## monoclinic ScSr2F7 (P21/c, No. 14), neutral F vacancy (V(F)), 4e site (0.38, 0.57, 0.63), under F-rich conditions
DFT-r2SCAN results
unrelaxed formation energy: 6.67 eV
change of net moment: 1 μB

## B20 CoSi (P213), neutral Co vacancy, Co-rich
DFT-r2SCAN results
unrelaxed formation energy: 1.44 eV
change of net moment: 0.0 μB

## monoclinic YOF (P21/c, No. 14), neutral Y vacancy (V(Y)), μ_Y at the Y-rich limit
DFT-r2SCAN results
unrelaxed formation energy: 16.40 eV
change of net moment: 1 μB

## V2GeC (P63/mmc), neutral C vacancy, C-rich
DFT-r2SCAN results
unrelaxed formation energy: 2.16 eV
change of net moment: 0.0 μB